DFT results

* atomic Rh incorporated interstitially in a-C:H ([H] = 36 at.%), charge -1, Fermi level at mid-gap, mean over cells' lowest sites: DD-PBE0 on r2SCAN geometries (remark: not checked against measurements; the glass is a bond-switching model; the glass settled further in some cells) solution energy referenced to the isolated Rh atom -2.30 eV
* non-crystalline LaAlO<sub>3</sub>, one N2 molecule, at one cell's lowest site, centred 2.5 Å from the nearest atom of the undisturbed glass, closest contact N to O 2.54 Å: PBE0-D3(BJ) on r2SCAN+rVV10 geometries (remark: not checked against measurements; a learned potential made the glass) solution energy (relative to the free gas, negative if bound) 0.63 eV
* zirconium interstitial in hydrogenated silicon nitride glass (SiN:H), 20 at.% hydrogen, charge +1, Fermi level at mid-gap, mean over cells' lowest sites: DD-PBE0 on r2SCAN geometries (remark: not checked against measurements; the glass is a bond-switching model; the guest binds to a flaw of the glass in some cells) solution energy referenced to the isolated Zr atom -5.73 eV
* NbC (space group Fm-3m), Cl<sub>i</sub>, most stable site, Cl takes a site of C and pushes that atom out, Cl next to 6 Nb and 6 C, host C displaced off the lattice sites, Cl taken from HCl with release of H2: r²SCAN (remark: not checked against measurements; the defect's cell may have distorted, which slightly raises its energy; the small cell strains the interstitial, raising its energy) solution energy without ZPE correction 7.61 eV, ZPE-corrected solution energy 7.62 eV
* IrSi (space group Pnma), P<sub>i</sub>, most stable site, P taken from PH3 with release of H2: r2SCAN+rVV10 on rescaled r2SCAN geometries (remark: not checked against measurements; the lowest interstitial has a host atom off its site, which may take a high barrier to reach; in the undisturbed crystal it would dissolve less, bind to vacancies more strongly and perhaps move faster) solution energy without ZPE correction 1.84 eV, solution energy including r2SCAN zero-point energy 1.67 eV
* HfN (space group Fm-3m), Fe on N's site: PBEsol on r2SCAN geometries (remark: not checked against measurements) solution energy of Fe relative to bulk Fe and N<sub>2</sub> 6.23 eV
* AlRh (space group Pm-3m), Na<sub>Rh</sub>: r²SCAN (remark: not checked against measurements) defect formation energy of dissolved Na, chemical potentials fixed by bulk Na and bulk Rh 3.85 eV
* ZrB<sub>2</sub> (space group P6/mmm), Sn<sub>Zr</sub>: optB86b-vdW on r2SCAN geometries (remark: not checked against measurements; may not be converged with the cell's size) defect formation energy of dissolved Sn, chemical potentials fixed by bulk Sn and bulk Zr 6.54 eV
* AlMo<sub>3</sub> (space group Pm-3n), Pt<sub>Mo</sub>, rich limits set by the pure elements or spontaneous vacancies, ignoring other compounds: r²SCAN (remark: not checked against measurements) heat of solution of bulk platinum at the Mo-rich limit 0.31 eV, heat of solution of bulk platinum at the Al-rich limit -0.04 eV
* WN (space group Pm-3m), Br trapped at a vacancy of N, Br next to 4 W and 8 N, including the vacancy's formation, Br taken from HBr with release of H2, removed N referred to the pure element: r2SCAN+rVV10 on rescaled r2SCAN geometries (remark: not checked against measurements; the small cell strains the trapped impurity, raising its energy) solution energy without ZPE correction 5.92 eV, solution energy including r2SCAN zero-point energy 5.94 eV
* W<sub>2</sub>C (space group P-31m), Zn<sub>i</sub>: RPBE on r2SCAN geometries (remark: not checked against measurements) E<sub>sol</sub>(Zn) vs. bulk Zn 4.36 eV
* single interstitial Co atom in a-LaAlO<sub>3</sub>, charge +1, Fermi level at mid-gap, mean over cells' lowest sites: r²SCAN (remark: not checked against measurements; a learned potential made the glass) E<sub>sol</sub> vs. bulk Co 1.32 eV, solution energy referenced to the isolated Co atom -3.31 eV
* TaSi<sub>2</sub> (space group P6<sub>2</sub>22), Sn<sub>i</sub>: r²SCAN (remark: not checked against measurements; it pushes an atom of Si off its site) E<sub>sol</sub>(Sn) vs. bulk Sn 5.63 eV
* ZrSi<sub>2</sub> (space group Cmcm), Pt<sub>Zr</sub>: PBEsol on r2SCAN geometries (remark: not checked against measurements) defect formation energy of dissolved Pt, chemical potentials fixed by bulk Pt and bulk Zr 2.64 eV
* Al<sub>3</sub>Nb (space group I4/mmm), Co<sub>Nb</sub>, rich limits set by the pure elements or spontaneous vacancies, ignoring other compounds: optB86b-vdW on r2SCAN geometries (remark: not checked against measurements) heat of solution of bulk cobalt at the Nb-rich limit 1.53 eV, heat of solution of bulk cobalt at the Al-rich limit -0.15 eV
* Ti3SiC2 (space group P63/mmc), Pd on C's site: r²SCAN (remark: not checked against measurements) dissolution energy of Pd with bulk Pd and diamond as reference states 5.30 eV
* Ti5Si3 (space group P63/mcm), Cd on Si's site: RPBE on r2SCAN geometries (remark: not checked against measurements) defect formation energy of dissolved Cd, chemical potentials fixed by bulk Cd and bulk Si 2.95 eV
* TiSi<sub>2</sub> (space group Fddd), Os<sub>Si</sub>, rich limits set by the pure elements or spontaneous vacancies, ignoring other compounds: optB86b-vdW on r2SCAN geometries (remark: not checked against measurements) heat of solution of bulk osmium at the Ti-rich limit 0.74 eV, heat of solution of bulk osmium at the Si-rich limit 1.57 eV
* single interstitial Ga atom in a-La<sub>2</sub>O<sub>3</sub>, charge +3, Fermi level at mid-gap, mean over cells' lowest sites: r²SCAN (remark: not checked against measurements; a learned potential made the glass; the glass settled further in some cells) E<sub>sol</sub> vs. bulk Ga -1.46 eV, solution energy referenced to the isolated Ga atom -4.30 eV
* extra Sc atom in porous organosilicate glass (SiCOH) with two methyl groups to three Si, charge +1, Fermi level at mid-gap, mean over cells' lowest sites: DD-PBE0 on r2SCAN geometries (remark: not checked against measurements; the glass is a bond-switching model) solution energy referenced to the isolated Sc atom -4.55 eV
* V<sub>2</sub>N (space group P-31m), Mn<sub>N</sub>, the lowest of the inequivalent sites: optB86b-vdW on r2SCAN geometries (remark: not checked against measurements) solution energy of Mn relative to bulk Mn and N<sub>2</sub> 5.77 eV
* non-crystalline MgSiO<sub>3</sub>, one triplet O2 molecule, at one cell's lowest site, centred 2.73 Å from the nearest atom of the undisturbed glass, closest contact O to Mg 2.68 Å: r2SCAN+rVV10 (remark: not checked against measurements; a learned potential made the glass; the search can miss sites where the gas takes an electron or reacts) solution energy (relative to the free gas, negative if bound) -0.31 eV, ZPE correction to E<sub>sol</sub> 0.03 eV
* single interstitial Zr atom in a-Ta<sub>40</sub>W<sub>35</sub>Si<sub>25</sub>, relaxed from the largest voids, mean over sites: r²SCAN (remark: not checked against measurements; a learned potential made the glass; the glass settled further at some sites) E<sub>sol</sub> vs. bulk Zr 1.36 eV
* MoSi2 (space group I4/mmm), La on Mo's site: PBEsol on r2SCAN geometries (remark: not checked against measurements; may not be converged with the cell's size) defect formation energy of dissolved La, chemical potentials fixed by bulk La and bulk Mo 6.59 eV